Simulation summary

Q: What does r²SCAN+rVV10//rev-vdW-DF2 give for adsorbed Si<sub>2</sub>H<sub>6</sub> reacting with adsorbed Cl to give adsorbed SiH<sub>3</sub>SiH<sub>2</sub> plus adsorbed HCl on the Si-terminated (10-12) surface of TaSi<sub>2</sub> precovered with 9.2 Cl per nm² (surface cell area 1.53 nm²) (remark: the same calculation in rev-vdW-DF2 missed its lab check on clean surfaces' barriers; the layer has a lower arrangement that the search missed; the barrier may be too high, as the path starts above the reactants' lowest state; the surface itself rearranges; may include a further rebuilding of the surface; the layer is metastable; the clean surface was searched harder than the layer; it binds differently on the clean surface)?
A: The TS energy shift, covered minus clean surface, gas-referenced is 3.25 eV.

Task: estimate the r²SCAN+rVV10//rev-vdW-DF2 result for the reaction SiH4* → SiH3* + H* on Ru/Si-terminated CsCl-type RuSi(110) precovered with 14.4 Si per nm² (0.97 nm² cell) (remark: the same calculation in rev-vdW-DF2 missed its lab check on clean surfaces' barriers; the surface itself rearranges; it binds differently on the clean surface).
Answer: TS energy shift, covered minus clean surface, gas-referenced 2.06 eV

Task: estimate the rev-vdW-DF2 result for the reaction Rh(acac)(cod)* → Rh(acac)* + cod* on Rh(211) precovered with 1.1 acac per nm² (1.78 nm² cell, acac: acetylacetonate, cod: 1,5-cyclooctadiene) (remark: this method missed its lab check on clean surfaces' barriers; the barrier may be far too high, as the path may not begin at the reactant's lowest pose; close to its periodic image, so may depend on the cell's size; the clean surface was searched harder than the layer; DFT didn't follow the whole path).
Answer: TS energy shift, covered minus clean surface, gas-referenced 0.56 eV

Q: What does rev-vdW-DF2 give for the reaction Mo(CH2CHCH2)Cp(CO)2* → MoCp(CO)2* + CH2CHCH2* on Mo(321) precovered with 1.8 (Cp) per nm² (surface cell area 1.67 nm²) (remark: this method missed its lab check on clean surfaces' barriers; the barrier may be far too high, as the path may not begin at the reactant's lowest pose; the clean surface was searched harder than the layer; DFT didn't follow the whole path; the clean surface's value is doubtful)?
A: The TS energy shift, covered minus clean surface, gas-referenced is 0.74 eV.

Task: estimate the r²SCAN+rVV10//rev-vdW-DF2 result for Ti(CH<sub>3</sub>)Cl<sub>3</sub>(ads) → Ti(CH<sub>3</sub>)Cl<sub>2</sub>(ads) + Cl(ads) on C54 TiSi<sub>2</sub>(111) (Si termination, CH<sub>3</sub> precoverage 8.8 nm⁻²) (surface cell area 1.36 nm²) (remark: the same calculation in rev-vdW-DF2 missed its lab check on clean surfaces' barriers; the barrier may be too high, as the path starts above the reactants' lowest state; the surface itself rearranges; the layer rearranges into a higher form than its reference, and a lower one may exist; may include a further rebuilding of the surface; it binds differently on the clean surface).
Answer: TS energy shift, covered minus clean surface, gas-referenced 1.84 eV

Task: estimate the rev-vdW-DF2 result for the reaction CH3OH* → CH3* + OH* on Ir(111) precovered with 2.5 Me-amd per nm² (1.61 nm² cell, Me-amd: N,N'-dimethylacetamidinate) (remark: this method missed its lab check on clean surfaces' barriers; a lower path, on which other bonds change too, may exist; it binds differently on the clean surface; the clean surface's cell may differ in width).
Answer: TS energy shift, covered minus clean surface, gas-referenced -0.08 eV

Q: What does r²SCAN+rVV10//rev-vdW-DF2 give for the reaction Ru(dmbd)(CO)3* → Ru(CO)3* + dmbd* on Al-terminated RuAl(100) precovered with 1.2 dmbd per nm² (1.61 nm² cell, dmbd: 2,3-dimethylbutadiene) (remark: the same calculation in rev-vdW-DF2 missed its lab check on clean surfaces' barriers; it binds differently on the clean surface; the clean surface's value is doubtful)?
A: The TS energy shift, covered minus clean surface, gas-referenced is 0.25 eV.

Q: What does RPBE//rev-vdW-DF2 give for the reaction Si2Cl6* → SiCl2SiCl3* + Cl* on Si-terminated PtSi(011) (axes b < a < c) precovered with 5.7 Cl per nm² (surface cell area 1.58 nm²) (remark: the surface itself rearranges; DFT didn't follow the whole path; it binds differently on the clean surface)?
A: The TS energy shift, covered minus clean surface, gas-referenced is 2.48 eV.